compound & symmetry & case & functional & remark & result \\
\hline
V_O near the SiO$_{2}$/4H-SiC interface, polar (0001) and (000-1) faces & - & 2.6 Å into the amorphous SiO2 from interface 2, the C face, (000-1), of 4H-SiC against SiO2, total charge 0, reaction: Si-Si + H2O → Si-OH + H-Si & r²SCAN & one path at one site in one model; not checked against measurements & energy of the final state relative to the neutral site alone and H2O in the gas -2.10 eV \\
gas-phase ion-pair formation e⁻ + AsH2(hmds) → AsH(hmds)⁺ + H⁻ + e⁻ & - & hmds: bis(trimethylsilyl)amido & PBE0-D3(BJ)//ωB97X-D3(BJ) & not checked against measurements & thermochemical threshold energy at 0 K 8.82 eV \\
SnSSe (S-Sn-Se from the top) on PtSe$_{2}$ in the AbC BcA stacking & - & sites lettered from the bottom, anions in capitals, strained to a common lattice & optB86b-vdW & not checked against measurements & valence band maximum relative to the vacuum above -5.994 eV; conduction band minimum relative to the vacuum above -5.552 eV \\
amorphous In-Zn oxide (In:Zn = 1:5) & - & Zn atom (bonded to 4 O at 1.92 to 2.00 Å) (the 3rd highest in coupling of 3 such), defect-free, quenched sample 6 & r²SCAN & such values missed their lab check; a learned potential made the glass & quadrupole coupling C_Q of ⁶⁷Zn -14.9 MHz; field-gradient asymmetry η 0.51 \\
amorphous oxide with a metal composition of In:Ga:Zn = 10:1:1 & - & O atom (bonded to 2 In and 1 Ga; 2.87 Å from the defect) at an O vacancy holding one H (charge +1; as H on metal; the missing O was bonded to 2 Ga and 1 Zn; nearest metals Ga at 1.8 Å, Zn at 1.9 Å, Ga at 2.8 Å, Ga at 3.2 Å and In at 3.5 Å) & LAK on r²SCAN geometries & such values missed their lab check; a learned potential made the glass & quadrupole coupling C_Q of ¹⁷O 4.48 MHz \\
bare (0001)-oriented cobalt surface & - & ordered monolayer of the alcohol C18H38O (R-OH → RO* + ½ H2, R = octadecyl), 3.81 molecules per nm², 1 per cell & BEEF-vdW on rev-vdW-DF2 geometries & this kind of calculation missed its lab check; such changes were mostly too negative & change in work function on coating -1.71 eV \\
NH$_{4}$⁺-assisted cleavage by F⁻ of the Ge–Si bond in a GeH(SiH$_{3}$)(OH)-SiH$_{3}$ cluster representing SiGe in water & - & 3 further explicit waters, etchant at 1 mol/L, its parts already together, an alternative to the lowest path found, direct path with no adduct & PBE0-D3(BJ)/SMD//B3LYP-D4 & this method missed its lab check; ωB97M-V's barriers for Ge and SiGe are far above those from measured etch rates & Gibbs energy barrier at 25 °C (largest rise from the reactants or any minimum reached first) 142.4 kJ/mol \\
InGaZnO$_{4}$ (amorphous, quench rate = 3 K/ps) & - & O atom (bonded to 1 In, 2 Ga and 1 Zn at 1.89 to 2.17 Å), defect-free, quenched sample 6 & HSE06 on r²SCAN geometries & such values missed their lab check; a learned potential made the glass & quadrupole coupling C_Q of ¹⁷O 3.16 MHz \\
rutile (TiO$_{2}$) & - & Fe$_{Ti}$ center & r²SCAN & - & unpaired electrons (charge +3) 3; unpaired electrons (charge +1) 3; unpaired electrons (charge 0) 4; unpaired electrons (charge -1) 5; unpaired electrons (charge -2) 4; local moment on the Fe atom (charge +3, in its PAW sphere) 2.44 μB \\
Rh & Fm$\bar{3}$m & Al solute atom at the (111) surface, unreconstructed, with the B step (close-packed, with a triangular microfacet), on the vicinal (332) surface with terraces 12.3 Å wide, one Al per 8.0 Å of step, with Al as an adatom on the terrace, in an fcc hollow & PBEsol & not checked against measurements; on a coarse k-mesh & energy above its best site as an adatom on the terrace 0.10 eV \\
protonolysis reaction PtF$_{6}$ + CH$_{3}$CH(CH$_{3}$)OH → Pt(CH$_{3}$CH(CH$_{3}$)O)F$_{5}$ + HF in the gas phase & - & - & r²SCAN-D4//ωB97X-D3(BJ) & the same calculation in ωB97M-V missed its lab check on activation energies; DFT didn't confirm the whole path; strong spin-orbit coupling is left out & transition-state enthalpy at 298 K (relative to the separated reactants, triplet path, step 2 of 2) -7.2 kJ/mol \\
amorphous In-Ga-Zn oxide (In:Ga:Zn = 1:3:2) & - & Ga atom (bonded to 5 O at 1.85 to 2.33 Å), defect-free, quenched sample 8 & r²SCAN & such values missed their lab check; a learned potential made the glass & quadrupole coupling C_Q of ⁷¹Ga 10.5 MHz; field-gradient asymmetry η 0.21 \\
α-cristobalite SiO$_{2}$(101) slab bearing 4.9 single silanols (≡Si-OH) per square nanometer of surface & - & band of the bend of OH bonded to Si (mixed with the Si-O stretch of OH bonded to Si; motion of the slab's own bonds; 2 modes per cell) at the reacting site before the step O-H* + HfCp2Me2 → O-Hf(C5H5)2Me* + CH4, 1.6 nm² cell & r²SCAN+rVV10 & not checked against measurements & infrared intensity (per cell, field normal to the surface) 7.6 km/mol \\
otherwise H-passivated Si(110) surface & - & reaction SiCl4(g) → SiCl3* + Cl* (dissociative adsorption) at two top atoms that face each other across a trough (bare Si and bare Si), 1.25 nm² cell & r²SCAN+rVV10 & - & length of the new Si-Si bond in the product 2.39 Å; length of the new Cl-Si bond in the product 2.08 Å \\
wurtzite BeO & P63mc & interstitial Fe & r²SCAN with HSE06 band edges & a lower state may be missing; the guest may have taken a host atom's site & zero phonon line (electron capture at charge +2) 5.27 eV; relaxation energy (electron capture at charge +2) 1.08 eV; mean phonon energy (electron capture at charge +2) 112 meV; lower bound on the Huang Rhys factor (electron capture at charge +2) 9.7; classical barrier to nonradiative capture (electron capture at charge +2) 4.04 eV; emission width at 300 K (electron capture at charge +2) 0.83 eV \\
amorphous SiOCN with 11% H (modelled as Si40O40N18C10H14) & - & reaction Si-O + HBr → Si-Br + H-O of one molecule with one Si-O bond, at one 1.67 Å bond picked for a low product, with the attacked Si bonded to 3 O and 1 C, and the leaving O to 2 Si at an angle of 153° to the bond & r²SCAN on r²SCAN+rVV10 geometries & not checked against measurements; the glass is a bond-switching model & energy of the molecule beside the bond before it reacts (relative to the free gas and the empty glass) -0.26 eV \\